Calculations on cubic InMgLa₂ [Fm-3m] with r2SCAN meta-GGA yield a Drude plasma frequency of 2.27 eV, a Fermi-surface rms average of vF of 2.68 ×10⁵ m/s and an interconnect figure of merit ρλ of 29.2 ×10⁻¹⁶ Ω m².